Simulation summary

CoSrF$_6$ in R$\bar{3}$m, rhombohedral / DFT (r2SCAN) / lowest optical phonon frequency at Γ (imaginary shown as negative): -48.40 1/cm
Al$_3$In$_2$As$_2$Sb$_3$ in R3m, rhombohedral / GW (G0W0@r2SCAN) (remark: doubtful: the result may have an error that comes from the set-up or the analysis) / calculated bandgap: 1.0 eV
aluminium chloride (AlCl₃) in R3̄c / DFT (r2SCAN) / ΔH$_f$: -1.6 eV per atom [expt.: AlCl3 (C2/m): formation enthalpy = -704.2 kJ/mol (298.15 K)]
SnPtTi$_6$ in Pm$\bar{3}$, cubic / LDA+SOC / density of states within about 0.2 eV of the Fermi energy: 1.169 states/eV per atom
HfSSe in P3m1 / r2SCAN+D3(BJ) / a-axis lattice constant: 3.690 Å / c: 24.18 Å / density: 6.742 g/cm^3 / mean nearest-neighbor separation: 2.593 Å / min. S–1NN distance: 2.541 Å / maximum first-shell bond length around sulfur: 2.554 Å
MnCrTa in Imma, orthorhombic / DFT (r2SCAN) / volume per atom: 14 Å3/atom
ordered Ti$_{0.25}$Zr$_{0.75}$N in Pmmm, orthorhombic / DFT-PBEsol / density of states within about 0.2 eV of the Fermi energy: 0.352 states/eV per atom
HgZnSi2P4 in I-4 / r2SCAN+D3(BJ) / orientationally averaged effective hole mass (harmonic average): 0.516 m_0
InAgCuTlCl$_6$ in R3, rhombohedral / DFT (r2SCAN) (remark: doubtful) / orientationally averaged effective hole mass (harmonic average): 2.695 m_0
Zn$_4$MgSe$_3$Te$_2$ in R3m, rhombohedral, under biaxial strain of +2% in the (0001) plane, other dimensions fixed / DFT (r2SCAN) (remark: without LO-TO splitting) / highest Γ-point phonon frequency: 298 1/cm
SnCu$_2$O$_2$ in C2/c, monoclinic / HISS / calculated minimum direct band gap: 2.567 eV / orientationally averaged effective hole mass (harmonic average): 0.961 m_0
Ru$_4$La$_4$Si$_3$Ge in I4mm, tetragonal, at 1.5 gigapascals / DFT (r2SCAN) (remark: without LO-TO splitting) / highest Γ-point phonon frequency: 357 1/cm